At the r2SCAN level, Zn3SSeTe (P3m1) shows a bulk modulus of 62 GPa.

According to SevenNet-l3i5 (machine-learned potential), MnCoPd3Ni3 (P-4m2) has a bulk modulus of 178 GPa.

At the optB88-vdW level, Cu3Au-type MnNi3 shows a bulk modulus of 195 GPa.

At the PBEsol level, Al6TeO12 (R-3) shows a bulk modulus of 223 GPa.